{"compound": "GaBP2", "space_group": "P-4m2", "system": "neutral Kr interstitial, 32-atom cell", "method": "PBEsol", "calculated largest spacing between adjacent energy levels near the Fermi level [eV]": 0.362, "calculated ε(lowest unoccupied) − ε(highest occupied) [eV]": 0.362}
{"compound": "CuMg4Pt", "space_group": "I422", "system": "neutral antisite Pt on the Cu sublattice (Pt(Cu)), 48-atom cell", "method": "vdW-DF3-opt2", "DOS within ~0.4 eV of EF [states/eV per atom]": 0.386}
{"compound": "Ag2CaS4Sn", "space_group": "I-42m", "system": "(100) surface, 6.1 Å film", "method": "r2SCAN+D3(BJ)-ATM", "VBM depth below vacuum [eV]": 5.72}
{"compound": "BiNa3Sb2Sr3", "system": "slab model of the (10-10) surface, about 14 Å thick (on the ordered crystal's own axes), with Eu for the outermost Sr", "method": "HSE06", "electron affinity (EA) [eV]": 2.24}
{"compound": "Ag2SiSe3", "space_group": "P21/c", "system": "Cl substituting for Se (4-fold site), 1 in 12", "method": "HSE06", "calculated largest spacing between adjacent energy levels near the Fermi level [eV]": 1.493, "calculated ε(lowest unoccupied) − ε(highest occupied) [eV]": 0.000}
{"compound": "Ge4MgPd3Sr2", "space_group": "P-4m2", "system": "neutral Ge monovacancy (V(Ge)) (site 1 of 3), 30-atom cell, from the pure elements", "method": "MACE-MPA-0 (machine-learned potential)", "defect formation energy [eV]": 1.08}
{"compound": "Se5SrY4", "space_group": "R-3m", "system": "Lu-on-Y substitution (Lu(Y)) (site 2 of 2), 25% Lu", "method": "PBEsol", "DOS within ~0.4 eV of EF [states/eV per atom]": 0.403}
{"compound": "CaCsF2H", "space_group": "P4/mmm", "system": "Ba-on-Cs substitution (Ba(Cs)), 1 in 8", "method": "LDA", "remark": "doubtful: it includes the strain energy of another functional's geometry", "substitution energy E_sub [eV]": 1.07}